compound	space group	case	functional	remark	result
GaIr7	Fm-3m	neutral C at an interstitial site (C(i)), calculated in a cell of 32 atoms	DFT (LDA)	-	density of states within about 0.4 eV of the Fermi level 0.826 states/eV per atom
Mn3Hf2Ge4	Fmmm	-	DFT-PBEsol	-	density of states within about 0.4 eV of the Fermi level 0.508 states/eV per atom; spin polarisation near the Fermi level 11.71 %; largest spin moment on one atom 2.007 μB
LaCu7O12	Im-3	neutral O vacancy, 40-atom cell	DFT-r2SCAN	-	density of states within about 0.4 eV of the Fermi level 0.409 states/eV per atom
Nb8Ta3	C2/m	-	DFT-r2SCAN	-	density of states within about 0.4 eV of the Fermi level 1.354 states/eV per atom
damiaoite (In2Pt)	-	-	HSEsol	-	density of states within about 0.4 eV of the Fermi level 0.320 states/eV per atom
B2 RuAl	Pm-3m	Cu substituting for Al, 1 in 16	DFT (LDA)	-	density of states within about 0.4 eV of the Fermi level 0.816 states/eV per atom
Ru6V5Si	Cmmm	-	DFT-HSE06	-	density of states within about 0.4 eV of the Fermi level 0.743 states/eV per atom
ZnMg14Si	P-6m2	neutral Mg monovacancy (V(Mg)) (next to 10 Mg and 2 Si), calculated in a cell of 32 atoms	HISS	-	density of states within about 0.4 eV of the Fermi level 0.339 states/eV per atom
ordered Mg2.5Zn6.5Pt10Sn	P1	distant dopant pair	HSE12	-	density of states within about 0.4 eV of the Fermi level 0.173 states/eV per atom
ordered Ba0.5Sr0.5PdGa	P-3m1	neutral interstitial Ba (Ba(i)), calculated in a cell of 24 atoms	DFT-PBEsol	-	density of states within about 0.4 eV of the Fermi level 0.632 states/eV per atom
GaHf3C	Cmcm	neutral Hf-on-Ga antisite defect (Hf(Ga)), calculated in a cell of 30 atoms	DFT-r2SCAN	-	density of states within about 0.4 eV of the Fermi level 0.502 states/eV per atom
Al4NiCoIr2	P4/mmm	substitutional Fe impurity at the Ni site (Fe(Ni)), sublattice concentration 1/4	HSEsol	-	density of states within about 0.4 eV of the Fermi level 0.178 states/eV per atom; spin polarisation near the Fermi level 28.25 %; net spin moment of the cell 4.116 μB; largest spin moment on one atom 1.331 μB
Ni3Pd2Ru3Ge8	Pm	neutral interstitial Ru (Ru(i)), calculated in a cell of 32 atoms	r2SCAN-L	-	density of states within about 0.4 eV of the Fermi level 0.384 states/eV per atom
WCrO4	Cmmm	Mo substituting for W, 1 in 4	DFT-PBEsol	not the ground state	density of states within about 0.4 eV of the Fermi level 0.317 states/eV per atom; spin polarisation near the Fermi level 7.52 %; net spin moment of the cell 13.04 μB; largest spin moment on one atom 2.475 μB
Ti2Ag	I4/mmm	Fe substituting for Ti, 1 in 18	r2SCAN+rVV10	-	density of states within about 0.4 eV of the Fermi level 0.715 states/eV per atom; spin polarisation near the Fermi level 0.19 %; net spin moment of the cell 4.486 μB; largest spin moment on one atom 3.132 μB
CuBa2O3	Immm	-	r2SCAN+rVV10+SOC	-	density of states within about 0.4 eV of the Fermi level 0.125 states/eV per atom
AlCu2Ti3	P4/mmm	neutral H at an interstitial site (H(i)), calculated in a cell of 24 atoms	DFT-PBEsol	-	density of states within about 0.4 eV of the Fermi level 0.983 states/eV per atom
Co6Ga5Al	Cmmm	neutral Co vacancy (next to 1 Al and 7 Ga), 36-atom cell	DFT-PBEsol	-	density of states within about 0.4 eV of the Fermi level 0.538 states/eV per atom
Hf3Te2	I4/mmm	substitutional S impurity at the Te site (S(Te)), doped with 5.56% sulfur	HSE06+D3(BJ)	-	density of states within about 0.4 eV of the Fermi level 0.357 states/eV per atom
NiCo2O4	I41/amd	Pt substituting for Ni, 1 in 4	BEEF-vdW	-	density of states within about 0.4 eV of the Fermi level 0.568 states/eV per atom; spin polarisation near the Fermi level -46.43 %; net spin moment of the cell 7.915 μB; largest spin moment on one atom 1.342 μB
AgTi2ZrN	P4/mmm	substitutional Hf impurity at the Zr site (Hf(Zr)), doped with 25% hafnium	DFT-PBEsol	-	density of states within about 0.4 eV of the Fermi level 0.787 states/eV per atom
Mo2GaC MAX phase	P63/mmc	-	MS-PBEl	-	density of states within about 0.4 eV of the Fermi level 0.559 states/eV per atom
MnZr6S2	P31m	neutral S monovacancy (V(S)), calculated in a cell of 27 atoms	DFT-PBEsol	-	density of states within about 0.4 eV of the Fermi level 0.919 states/eV per atom; largest spin moment on one atom 0.000 μB
Ba5V5O14	P-3m1	-	DFT-PBEsol	-	density of states within about 0.4 eV of the Fermi level 0.389 states/eV per atom; spin polarisation near the Fermi level 50.92 %; largest spin moment on one atom 1.379 μB
Sn6LaMg	P4/mmm	-	r2SCAN-L	-	density of states within about 0.4 eV of the Fermi level 0.446 states/eV per atom
Sc4GeN3	P63/mmc	substitutional Sn impurity at the Ge site (Sn(Ge)), doped with 25% tin	DFT-PBEsol	-	density of states within about 0.4 eV of the Fermi level 0.190 states/eV per atom
NbHf2Se2Te4	P3m1	neutral Se monovacancy (V(Se)) (site 1 of 2), calculated in a cell of 36 atoms	mBEEF	-	density of states within about 0.4 eV of the Fermi level 0.444 states/eV per atom
Pt4HfSe10	P-3m1	neutral interstitial Se (Se(i)), calculated in a cell of 45 atoms	rev-vdW-DF2	-	density of states within about 0.4 eV of the Fermi level 0.224 states/eV per atom
GeSi4C4Sn	Cm	-	DFT-PBEsol	-	density of states within about 0.4 eV of the Fermi level 0.108 states/eV per atom
Pt2Rh3Ru5	P3m1	substitutional Cu impurity at the Rh site (Cu(Rh)) (site 3 of 3), doped with 16.7% copper	PBEsol+SOC	-	density of states within about 0.4 eV of the Fermi level 1.141 states/eV per atom
AlCr8Zr3	P3m1	substitutional Hf impurity at the Zr site (Hf(Zr)) (next to 12 Cr and 4 Zr), sublattice concentration 1/9	r2SCAN+SOC	-	density of states within about 0.4 eV of the Fermi level 0.937 states/eV per atom
Ca3Pd9B2Ge	P-3m1	-	DFT-r2SCAN	-	density of states within about 0.4 eV of the Fermi level 0.323 states/eV per atom